Computed values

Within HISS, a (110) slab of AuPd<sub>4</sub>Nb<sub>5</sub> [P4/mmm] (3.9 Å thick) is found to have a density of states within about 0.2 eV of the Fermi energy of 0.801 states/eV per atom.
Within r²SCAN, a (110) slab of RhRuNbSc [F-43m] (8.9 Å thick) is found to have an E<sub>vac</sub> − E<sub>F</sub> of 4.20 eV.
Within HSE06, Ru<sub>6</sub>WTi<sub>3</sub>Ta<sub>2</sub> [Immm] is found to have a density of states within about 0.4 eV of the Fermi energy of 0.348 states/eV per atom and an enthalpy of mixing ΔH<sub>mix</sub> from the Immm end members Ta<sub>5</sub>WRu<sub>6</sub> and Ti<sub>5</sub>WRu<sub>6</sub> of 45.80 meV per atom.
Cd substituting for Mg in MgCuIn4 [I4/mcm] (1 in 4) was studied in HSE06, where its density of states within about 0.4 eV of the Fermi energy equals 0.267 states/eV per atom.